[DFT (LDA)] monoclinic (P21/c) Hf0.5Zr0.5O2 with La on 6.25% and Gd on 6.25% of cation sites and compensating vacancies on 3.12% of O sites, zero external stress, random alloy modelled by one Hf14Zr14La2Gd2O62 SQS (remark: not checked against measurements): orientationally averaged ε_∞ = 5.07